Calculated properties

rev-vdW-DF2 gives the surface reaction SiClF3(a) → SiClF2(a) + F(a) on the Si termination of HfSi(210) (unit cell axes b < c < a) (remark: DFT didn't follow the whole path) a Si-F distance in the transition state (breaking bond) of 1.66 Å, a magnitude of the transition state's imaginary frequency (rigid slab) of 102 cm-1, a net Bader charge on the adsorbate in the transition state of -0.29 e and a zero-point correction to the forward barrier of -0.03 eV. rev-vdW-DF2 gives the decomposition of SiF3CH3* into SiF2CH3* and F* over Ni/Si-terminated NiSi(010) (lattice constants ordered b < a < c) a Si-F distance in the transition state (breaking bond) of 1.82 Å, a magnitude of the transition state's imaginary frequency (rigid slab) of 124 cm-1, a net Bader charge on the adsorbate in the transition state of -0.41 e and a zero-point correction to the forward barrier of -0.04 eV.